{"compound": "Ti2PN", "space_group": "P63/mmc", "method": "r2SCAN", "volume per atom [Å3/atom]": 12}